At the HSE06 hybrid DFT level, an Al-on-Zn substitution in wurtzite zinc monoxide (space group P6₃mc) (in its lowest form at each charge) (remark: not checked against measurements) shows a formation energy change ΔE_form at the VBM for defect charge +1 and a -1.5% hydrostatic change in cell volume of -33 meV, a formation energy change ΔE_form at the VBM for defect charge +1 and a +1.5% hydrostatic change in cell volume of 30 meV, a formation energy at -2% (001) biaxial strain relative to the unstrained crystal, charge state +1, Fermi level at the valence band maximum of -14 meV, a formation energy at +2% (001) biaxial strain relative to the unstrained crystal, charge state +1, Fermi level at the valence band maximum of 17 meV, a formation energy change ΔE_form at the VBM for defect charge +1 (uniaxial stress ∥ [100], -1% strain) of 15 meV and a formation energy change ΔE_form at the VBM for defect charge +1 (uniaxial stress ∥ [100], +1% strain) of 19 meV.

At the ωB97M-V/SMD//B3LYP-D4 level, the fourth transition state in the aqueous cleavage of the Si-O bond of Si(OSiH3)2Cl-OSiH3 (a cluster model of SiO2) by water (3 further explicit waters, in pure water, associative path; at this point: Si-O breaks) shows a Si(central)–O(leaving) Wiberg index of 0.23, a charge of the central Si in Knizia's intrinsic atomic orbital scheme of 1.75 e and an intrinsic atomic orbital (IAO) charge of the departing oxygen of -0.86 e.

At the PBE0-D3(BJ)//ωB97X-D3(BJ) level, the gas-phase dissociative electron attachment e⁻ + ZnEt(OSiH3) → ZnEt + SiH3O⁻ (remark: not checked against measurements) shows a 0 K thermochemical limit for the reaction of 1.37 eV.

According to r2SCAN meta-GGA, an Mg atom dissolved interstitially in amorphous Ti₄₂C₁₇N₄₁ (relaxed from the largest voids, mean over sites) (remark: a learned potential made the glass) has a net Bader charge on Mg at the saddle point of the lowest-barrier jump of 1.69 e, a volume assigned to magnesium by Bader partitioning at the transition state of the lowest-activation-energy hop of 5.3 Å³, a magnetic moment of Mg at the easiest hop's saddle of 0.0 μ_B and a closest-atom distance from Mg at the transition state of the lowest-barrier diffusion hop of 2.00 Å.